First-principles data

| Formula | Case | Method | Remark | Result |
|---|---|---|---|---|
| the reaction SiCl3OC(CH3)(CHC(CH3)(O))* → acac* + SiCl3* on Co/Si-terminated CoSi(100) | acac: acetylacetonate | harmonic transition-state theory on r2SCAN+rVV10//rev-vdW-DF2 | the same calculation in rev-vdW-DF2 missed its lab check on barriers; only an estimate, as no saddle converged; the slab's lower magnetic state isn't used | log10 of the reverse rate coefficient in s⁻¹ per surface site at 300 °C, for unit coverages of the reacting species 0.3; common logarithm of the reaction probability per molecule striking the surface from the gas at 300 °C 0.0 |
| α-Al<sub>2</sub>O<sub>3</sub> (0001) (hydroxylated, bridging OH: 15.3 nm⁻²) | C atom (bonded to H, 2 C and Mg; one of 5 alike) of intact adsorbed MgCp2, θ = 0.73 nm⁻² | r2SCAN on r2SCAN+rVV10 geometries | partly dissociated, with a bond stretched by over 18% | net Bader charge of the carbon atom in the ground state -0.23 e; QTAIM charge of C in the presence of the core hole, including the hole's charge -1.31 e; extra electrons in the adsorbate's Bader volumes with the core hole relative to the ground state (overestimate of charge transfer) 0.09; max–min spread in initial-state C 1s chemical shifts among like atoms 0.30 eV |
| non-crystalline In–Ga–Zn oxide with [In]:[Ga]:[Zn] = 4:1:1 | O atom (bonded to 2 In and 1 Ga at 1.90 to 2.13 Å), pristine structure from quench run 1 | r2SCAN with semicore states | such values missed their lab check; a learned potential made the glass | NQCC C_Q for ¹⁷O 4.74 MHz |
| elementary step SiH<sub>3</sub>OC(CH<sub>3</sub>)(CHC(CH<sub>3</sub>)(O))* → SiH<sub>2</sub>OC(CH<sub>3</sub>)(CHC(CH<sub>3</sub>)(O))* + H* over the Ni(111) slab | - | RPBE//rev-vdW-DF2 | a lower, chelated state may have been missed; it probably has a faster way to split; no saddle was found on the path; further bonds break past the saddle; the reactant is unbound in this method, so this means little | barrier along the proposed path, relative to the adsorbed reactant 0.04 eV |
| Mo solute at the (10-12)[1-210] symmetrical tilt grain boundary in hcp Ru | one solute per 0.69 nm² of GB, occupying the most loosely packed Ru site | r2SCAN meta-GGA | this method missed its lab check | segregation energy ΔE<sub>seg</sub> from a bulk Ru substitutional site (negative if bound) -0.26 eV |
| C<sub>2</sub>H<sub>4</sub> adsorbate on Si-terminated RhSi(011) with the MnP structure (lattice axes b < a < c) | - | rev-vdW-DF2 | this method missed its lab check on binding energies | harmonic ΔG<sub>ads</sub> at 200 °C, 10 Pa 0.23 eV; harmonic ΔG<sub>ads</sub> at 300 °C, 10 Pa 0.49 eV; harmonic ΔG<sub>ads</sub> at 400 °C, 10 Pa 0.74 eV |
| amorphous InGaO_x (In/Ga = 1/2) | O atom (bonded to 2 In and 1 Ga; 3.65 Å from the defect) at interstitial H (charge -1; as H on metal; nearest metals In at 1.8 Å, In at 2.0 Å, Ga at 2.8 Å, In at 3.0 Å and In at 3.6 Å) | HSE06 on r2SCAN geometries | such values missed their lab check; a learned potential made the glass; usually not the lowest form at this charge; includes a lasting rearrangement of the glass | NQCC C_Q for ¹⁷O 4.82 MHz |
| gaseous TiCl(NH3) | name: amminechlorotitanium | r2SCAN-D4//ωB97X-D3(BJ) | a ground state's spin is unsure | doublet-state electronic energy with respect to the quartet state 0.36 eV |
| non-crystalline In–Ga–Zn oxide with [In]:[Ga]:[Zn] = 3:2:1 | O atom (bonded to 1 In and 2 Ga; 3.30 Å from the defect) at an O vacancy (charge 0; the missing O was bonded to 2 In, 1 Ga and 1 Zn; nearest metals Zn at 1.7 Å, Ga at 1.7 Å, In at 2.6 Å, In at 3.0 Å and In at 3.7 Å) | r2SCAN meta-GGA | not checked against measurements; a learned potential made the glass; with the core hole its sign may differ | initial-state contribution to the O 1s binding energy shift from the average over O atoms in the defect-free film -0.14 eV; ΔE<sub>B</sub>(O 1s, initial state) with respect to the same site in the defect-free cell -0.21 eV |
| Cu2O(100) with 5.6 bridging OH per nm² (a model of copper's native oxide) | reaction Ru(tmm)(CO)3 → Ru(tmm)(CO)2* + CO (Ru(tmm)(CO)3 = tricarbonyl(trimethylenemethane)ruthenium) at a full inhibitor layer of bis(dimethylamino)dimethylsilane (bound by SiMe2(NMe2)2 + H* → SiC4H12N* + C2H7N; 1.4 per nm²), less one molecule per cell,, 1.43 nm² cell | r2SCAN+rVV10 | an unconfirmed saddle | Bader net atomic charge of the reacting O at the saddle point -1.19 e; Bader net atomic charge of the reacting Ru at the saddle point 0.79 e; Bader net atomic charge of the reacting C at the saddle point 1.03 e |
| amorphous In-Zn oxide (In:Zn = 1:3) | Zn atom (bonded to 4 O; 2.79 Å from the defect) at interstitial H (charge +1; as a hydroxyl; nearest metals Zn at 2.3 Å, Zn at 2.4 Å, Zn at 2.5 Å, Zn at 2.6 Å and Zn at 2.7 Å) | r2SCAN meta-GGA | not checked against measurements; a learned potential made the glass; without the cell's charged background, about 0.2 eV higher per unit of positive charge; with the core hole its sign may differ | initial-state contribution to the Zn 1s binding energy shift from the average over Zn atoms in the defect-free film 0.00 eV; ΔE<sub>B</sub>(Zn 1s, initial state) with respect to the same site in the defect-free cell 0.07 eV |
| interstitial hydrogen within the layer of free-standing single-layer 2H-MoTe<sub>2</sub> | - | rev-vdW-DF2 | such values missed their lab check | E(+/0) - E<sub>VBM</sub> 0.78 eV; E<sub>CBM</sub> - E(+/0) 0.33 eV; (+1/0) charge transition level relative to the vacuum level -4.30 eV; E(0/−) - E<sub>VBM</sub> 1.37 eV; E<sub>CBM</sub> - E(0/−) -0.26 eV; (0/-1) charge transition level relative to the vacuum level -3.71 eV |
| the gas-phase dissociative electron attachment e⁻ + VO(OiPr)2 → VO(OiPr) + OiPr⁻ | - | PBE0-D3(BJ)//ωB97X-D3(BJ) | not checked against measurements | 0 K thermochemical limit for the reaction 2.61 eV |
| surface reaction N<sub>2</sub>H<sub>4</sub>(ads) → NH<sub>2</sub>NH(ads) + H(ads) on Cp-covered Mo(110) (2.3 Cp nm⁻²) | A = 1.75 nm² | optB88-vdW//rev-vdW-DF2 | the same calculation in rev-vdW-DF2 missed its lab check on clean surfaces' barriers; the barrier may be too high, as the path starts above the reactants' lowest state | E<sub>TS</sub> − E<sub>IS</sub>, with the adsorbed reactant as initial state 0.62 eV; reverse E<sub>a</sub> relative to isolated adsorbed products 2.05 eV |
| HN(CH<sub>3</sub>)<sub>2</sub> on the Si/Ti-terminated C54 TiSi<sub>2</sub>(131) surface (a < b < c setting) | - | RPBE//rev-vdW-DF2 | the same calculation in rev-vdW-DF2 missed its lab check on binding energies | harmonic ΔG<sub>ads</sub> at 200 °C, 10 Pa 0.33 eV; harmonic ΔG<sub>ads</sub> at 300 °C, 10 Pa 0.58 eV; harmonic ΔG<sub>ads</sub> at 400 °C, 10 Pa 0.82 eV |
| B-doped SiGe (F-43m, 7.3×10²⁰ cm⁻³, 3.12% of Ge sites substituted) | chemically ordered alloy, periodic neutral impurities, r2SCAN lattice of the undoped host | r2SCAN meta-GGA | the same calculation in HSE06 missed its lab check | effect of spin-orbit interaction on the optical effective mass m*<sub>opt</sub> (pure host, rigid bands, equal hole count) 8 % |
| tetragonal W<sub>5</sub>Si<sub>3</sub> | - | GGA-PBEsol | not checked against measurements | ρλ along the a axis at constant λ 14.4 ×10⁻¹⁶ Ω m²; ρ₀λ product along c (constant mean free path approximation) 16.8 ×10⁻¹⁶ Ω m²; direction-averaged ρ₀λ product (constant mean free path approximation) 15.2 ×10⁻¹⁶ Ω m² |
| beta-Ga<sub>2</sub>O<sub>3</sub> (C2/m) containing 3.2×10²¹ hafnium atoms per cubic centimeter in place of 8.33% of its gallium atoms | ordered neutral dopants, site CN = 6 (O neighbors), undoped-host lattice (r2SCAN), w/o SOC | HSE06 on r2SCAN geometries | this method missed its lab check | optical band gap widening of the undoped host with the same number of electrons in the rigid-band model 1.958 eV; rigid-band electron optical effective mass of the undoped host at equal carrier density 0.564 m0; unscreened ħω_p (undoped host, rigid bands, same electron concentration) 2.78 eV |
| near-interface O vacancy in SiO<sub>2</sub>/Si<sub>3</sub>N<sub>4</sub> | site in the amorphous SiO<sub>2</sub> film, 0.4 Å off interface 1, CN = 2 (Si) | HISS | one site in one model; one charge is only metastable; the same calculation in HSE06 missed its lab check | (+1/0) charge transition level above the a-Si<sub>3</sub>N<sub>4</sub> VBM -0.01 eV |
| Σ53 (720)[001] symmetric tilt grain boundary in fcc Rh | - | PBEsol + Landauer transport | the same calculation in r2SCAN missed its lab check | areal resistance 0.469 fΩ m²; mean reflection coefficient for electrons 52.4 %; conductance per area from the Landauer formula 1.118 ×10¹⁵ S/m² |
| the gas-phase dissociative ionization e⁻ + CrO2Cl(NH2) → CrOCl(NH2) + O⁺ + 2 e⁻ | - | B2GP-PLYP-D3(BJ)//ωB97X-D3(BJ) | not checked against measurements; the double hybrid and the other functionals disagree; spin-contaminated | 0 K thermochemical limit for the reaction 19.80 eV |
| Si0.5Ge0.5(100)-(2×1), with one Cl on each dimer atom | etch step (*Si)2GeCl2 + H(g) → (*Si)GeHCl2 + *Si• (H• breaking the Ge-Si back bond, from the Ge side; once the site has reacted with 1 Cl2), at a site where one Ge atom starts bonded to Cl at 2.14, Cl at 2.24, Si at 2.37, Si at 2.46 Å, 1.22 nm² cell | r2SCAN+rVV10 | includes the strain of a crowded layer; one random arrangement of the alloy | zero-point vibrational energy correction to the reaction energy, separated reactants to product 0.20 eV |
| Mg and Hf co-doped wurtzite AlN (16.7% and 16.7% of cation sites, respectively) | (0001) film, in-plane biaxial strain +3%, a single quasi-random Al<sub>32</sub>Mg<sub>8</sub>Hf<sub>8</sub>N<sub>48</sub> configuration | HSE06 on r2SCAN+rVV10 geometries | this method missed its lab check | calculated energy gap (counting any defect levels) 3.2 eV |
| one carbon atom incorporated on the iridium sublattice of IrSi at 3.5 Å below the silicon-terminated (011) face | shortest axis b, longest axis c, carbon relaxes out of the lattice site | rev-vdW-DF2 | this method missed its lab check on pure metals; a whole plane shifted sideways, so it may depend on the slab's size | substitution energy E<sub>subst</sub> with CH<sub>4</sub> gas minus 2 H<sub>2</sub> as the C source and solid Ir as the Ir sink 4.05 eV |